Computed values

orthorhombic Sr₃Ag₃Al₈ (Immm) by DFT-r2SCAN -> width of the hyperbolic region 0.00 eV, absorptive part ε2 of the interband dielectric function averaged from 800 to 2500 nm 31
monoclinic Y₄Sb₂PS (P2/m) by r2SCAN+rVV10 -> width of the hyperbolic region 0.00 eV, absorptive part ε2 of the interband dielectric function averaged from 800 to 2500 nm 3.3
monoclinic YMg₅Sn₆ (C2/m) by DFT-r2SCAN -> width of the hyperbolic region 0.00 eV, absorptive part ε2 of the interband dielectric function averaged from 800 to 2500 nm 42
Sr2AgSn8 (P4/mmm) by DFT-r2SCAN -> width of the hyperbolic region 0.00 eV, absorptive part ε2 of the interband dielectric function averaged from 800 to 2500 nm 71
orthorhombic MgCu₂Ag (Pmmn) by DFT-r2SCAN -> width of the hyperbolic region 0.00 eV, absorptive part ε2 of the interband dielectric function averaged from 800 to 2500 nm 29
monoclinic Sr₃Zn₂Al₄ (C2/m) by DFT-r2SCAN -> width of the hyperbolic region 0.00 eV, absorptive part ε2 of the interband dielectric function averaged from 800 to 2500 nm 30
tetragonal Ta₂VPt (P4₂/mmc) by DFT-r2SCAN -> width of the hyperbolic region 0.00 eV, absorptive part ε2 of the interband dielectric function averaged from 800 to 2500 nm 60
hexagonal SrPd₃AgIn (P6̄m2) by DFT-r2SCAN -> width of the hyperbolic region 0.00 eV, absorptive part ε2 of the interband dielectric function averaged from 800 to 2500 nm 22
monoclinic ordered Ta₀.₄Nb₀.₆ (C2/m) by DFT-r2SCAN -> width of the hyperbolic region 0.00 eV, absorptive part ε2 of the interband dielectric function averaged from 800 to 2500 nm 22
tetragonal TaPt₄Zn₃ (P4/mmm) by DFT-r2SCAN -> width of the hyperbolic region 0.00 eV, absorptive part ε2 of the interband dielectric function averaged from 800 to 2500 nm 37
monoclinic Y₄SbAs₂Se (P2/m) by r2SCAN+rVV10 -> width of the hyperbolic region 0.00 eV, absorptive part ε2 of the interband dielectric function averaged from 800 to 2500 nm 1.5
tetragonal SrMgPt₂Sn (I4̄m2) by DFT-r2SCAN -> width of the hyperbolic region 0.00 eV, absorptive part ε2 of the interband dielectric function averaged from 800 to 2500 nm 29
BaPd3Au2 (P6/mmm) by DFT-r2SCAN -> width of the hyperbolic region 0.00 eV, absorptive part ε2 of the interband dielectric function averaged from 800 to 2500 nm 18
BaSrCa2Pt (P4/mmm) by DFT-r2SCAN -> width of the hyperbolic region 0.00 eV, absorptive part ε2 of the interband dielectric function averaged from 800 to 2500 nm 21
tetragonal SrPdAuAl₂ (P4/nmm) by DFT-r2SCAN -> width of the hyperbolic region 0.00 eV, absorptive part ε2 of the interband dielectric function averaged from 800 to 2500 nm 40
tetragonal Ag₂ZnSn (P4/mmm) by DFT-r2SCAN -> width of the hyperbolic region 0.00 eV, absorptive part ε2 of the interband dielectric function averaged from 800 to 2500 nm 41
V12MoGe3 (Pmmm) by DFT-r2SCAN -> width of the hyperbolic region 0.00 eV, absorptive part ε2 of the interband dielectric function averaged from 800 to 2500 nm 66
rhombohedral Sc₂Pd₄ZnSn (R3̄m) by DFT-r2SCAN -> width of the hyperbolic region 0.00 eV, absorptive part ε2 of the interband dielectric function averaged from 800 to 2500 nm 40
orthorhombic Mg₆AuGa₂ (Immm) by DFT-r2SCAN -> width of the hyperbolic region 0.00 eV, absorptive part ε2 of the interband dielectric function averaged from 800 to 2500 nm 50
tetragonal SrYAg₂ (P4/mmm) by DFT-r2SCAN -> width of the hyperbolic region 0.00 eV, absorptive part ε2 of the interband dielectric function averaged from 800 to 2500 nm 23
tetragonal Y₂SbO₂ (I4/mmm) by DFT-r2SCAN -> width of the hyperbolic region 1.95 eV, absorptive part ε2 of the interband dielectric function averaged from 800 to 2500 nm 0.19
orthorhombic ordered Mg₀.₅Zn₀.₅ (Cmcm) by DFT-r2SCAN -> width of the hyperbolic region 0.13 eV, absorptive part ε2 of the interband dielectric function averaged from 800 to 2500 nm 35
monoclinic SnAsSe₄ (C2/m) by r2SCAN+rVV10 -> width of the hyperbolic region 0.32 eV, absorptive part ε2 of the interband dielectric function averaged from 800 to 2500 nm 6.4
La2Pd3AuSn4 (P-4m2) by DFT-r2SCAN -> width of the hyperbolic region 0.00 eV, absorptive part ε2 of the interband dielectric function averaged from 800 to 2500 nm 24